{"compound": "La7Zr", "space_group": "Fm-3m", "method": "HSE", "electronic density of states near the Fermi level (within about 0.4 eV) [states/eV per atom]": 1.263}
{"compound": "BiNa2Rb(100) slab", "space_group": "Pmmn", "system": "10.9 Å film", "method": "r2SCAN+rVV10", "ionisation energy [eV]": 3.32}
{"compound": "CsPS3", "space_group": "Immm", "method": "GGA-PBEsol", "V/N [A^3/atom]": 29.6}
{"compound": "CoMoRh2", "space_group": "I4/mmm", "system": "Va_Mo (q = 0), 32-atom cell", "method": "r²SCAN", "average outward movement of the atoms coordinating the defect site [Å]": -0.005, "maximum host-atom displacement [Å]": 0.027}